Calculations on Ta2Ni3Si (tantalum nickel silicide) in P63/mmc, No. 194 (no spin) with DFT-r2SCAN yield a ρ of 12.30 g cm⁻³, an E_coh of 6.24 eV per atom and a DOS at the Fermi level of 1.203 per eV per atom.
Calculations on Tl2BeBr4 (thallium beryllium bromide) in P42/mcm, No. 132 with DFT-r2SCAN yield a ρ of 5.63 g cm⁻³, an energy relative to competing phases of 43 meV/atom and an E_coh of 2.95 eV per atom.
With r²SCAN+rVV10, we obtain for CsCuF4 (cesium copper fluoride) in I4/mcm, No. 140 a ρ of 4.06 g cm⁻³, an energy relative to competing phases of 85 meV/atom and an E_coh of 3.57 eV per atom.
Calculations on Ni2SeBr2 in P-3m1 with r²SCAN+rVV10 yield a ρ of 5.84 g cm⁻³ and an E_coh of 3.64 eV per atom.
Calculations on LiFe5O8 (lithium iron oxide) in P63mc, No. 186 with r²SCAN+U yield a ρ of 4.77 g cm⁻³ and an energy relative to competing phases of 34 meV/atom. Experiment gives LiFe5O8 (inverse spinel) a density of 4.752 g/cm³.
With DFT-PBE, we obtain for Na4S4Si in P-43m, No. 215 a ρ of 2.07 g cm⁻³ and an E_coh of 3.33 eV per atom.
Calculations on UNpTiO6 (uranium neptunium titanium oxide) in Pc, No. 7 with DFT-r2SCAN yield a ρ of 9.13 g cm⁻³, an energy relative to competing phases of 22 meV/atom and an E_coh of 7.05 eV per atom.
Calculations on KCrSe2 (potassium chromium selenide) in R-3m, No. 166 with r²SCAN+rVV10 yield a ρ of 4.47 g cm⁻³, an energy relative to competing phases of -63 meV/atom and an E_coh of 3.65 eV per atom.
With DFT-r2SCAN, we obtain for V5Co4Ge4 (vanadium cobalt germanide) in P-43m, No. 215 a ρ of 7.45 g cm⁻³, an energy relative to competing phases of 74 meV/atom, an E_coh of 4.72 eV per atom and a DOS at the Fermi level of 0.41 per eV per atom.
With DFT-r2SCAN, we obtain for SrBeH4 (strontium beryllium hydride) in I41/amd, No. 141 a ρ of 2.63 g cm⁻³ and an E_coh of 2.95 eV per atom.
Calculations on brannerite-type CdO6V2 in C2/m, No. 12 with r²SCAN+rVV10 yield a ρ of 4.89 g cm⁻³, an energy relative to competing phases of -31 meV/atom and an E_coh of 5.49 eV per atom. When it is measured, the density is 4280 kg/m³.
With DFT-r2SCAN, we obtain for Tl3CuF6 (thallium copper fluoride) in C2/m, No. 12 a ρ of 7.67 g cm⁻³, an energy relative to competing phases of 51 meV/atom and an E_coh of 3.44 eV per atom.
Calculations on AsRhS in P213, No. 198 with DFT-r2SCAN yield a ρ of 7.11 g cm⁻³, an energy relative to competing phases of 7 meV/atom and an E_coh of 4.49 eV per atom. Measurements on AsRhS (pyrite type, Pa-3) find a density of 7.22 g/cm³ (298 K, X-ray density).
Calculations on SrRuSi (strontium ruthenium silicide) in P4/nmm, No. 129 with DFT-r2SCAN yield a ρ of 4.70 g cm⁻³, an energy relative to competing phases of -36 meV/atom, an E_coh of 4.90 eV per atom and a DOS at the Fermi level of 0.28 per eV per atom.
With DFT-r2SCAN, we obtain for C36 TaZn2 in P63/mmc, No. 194 a ρ of 11.86 g cm⁻³, an energy relative to competing phases of -35 meV/atom, an E_coh of 3.79 eV per atom and a DOS at the Fermi level of 0.30 per eV per atom.
Calculations on AsCMnNa3O3 in P21, No. 4 with DFT-r2SCAN yield a ρ of 3.00 g cm⁻³, an energy relative to competing phases of 65 meV/atom and an E_coh of 4.24 eV per atom.